detailed balance with unit sticking on r²SCAN+rVV10//rev-vdW-DF2 predicts that the MoF3/Mo(321) adsorption system (remark: the same calculation in rev-vdW-DF2 missed its lab check on binding energies; some starts fell apart, so it may be short-lived) has a lg(k_des/s⁻¹) at T = 200 °C of -37.3, a lg(k_des/s⁻¹) at T = 300 °C of -27.6 and a lg(k_des/s⁻¹) at T = 400 °C of -20.9.